formula & symmetry & system & theory & remark & E_f [eV per atom] \\
\hline
orthorhombic LaRhAl₂ & Cmcm & - & GGA-PBEsol & - & -0.8 \\
monoclinic Sn₂SiGe₂ & C2/m & - & GGA-PBEsol & - & 0.1 \\
triclinic InCrBF₆ & P1 & - & optB86b-vdW & doubtful: it includes the strain energy of another functional's geometry & -2.4 \\
monoclinic Ca₈PtIn₂ & C2/m & - & r²SCAN & - & -0.5 \\
tetragonal Tl₂MnSiSe₄ & I4̄2m & - & PET-OMat-S (machine-learned potential) & not the ground state & -0.5 \\
tetragonal Hf₄NiSi & P4/mcc & - & HSE & doubtful: it includes the strain energy of another functional's geometry & -0.5 \\
Ge3SeTe2 & P3m1 & - & HSE & doubtful: it includes the strain energy of another functional's geometry & -0.1 \\
orthorhombic Cu₅NiSn₂ & Pmm2 & - & r²SCAN & - & 0.0 \\
cubic LiZrRhSn & F4̄3m & - & PET-OMAD-S (machine-learned potential) & - & -0.8 \\
monoclinic SnGeIn₄Te₈ & C2/m & nanosheet, 1 layer & rVV10 & - & -0.2 \\
triclinic VSe₂N₃Cl₂ & P1̄ & - & r²SCAN & doubtful: it includes the strain energy of another functional's geometry & -0.2 \\
tetragonal BaRuP & P4/nmm & - & vdW-DF2 & - & -0.8 \\
Pd3AgCu2 & P-3m1 & - & HSE & doubtful: it includes the strain energy of another functional's geometry & -0.1 \\
Fe5Co3PdNi & P4mm & - & SevenNet-l3i5 (machine-learned potential) & - & -0.1 \\
cubic ZnPb₃S₄ & Pm3̄m & - & SevenNet-l3i5 (machine-learned potential) & - & -0.4 \\
FrLuS2 & P63/mmc & - & r²SCAN+SOC & doubtful: it includes the strain energy of another functional's geometry & -2.1 \\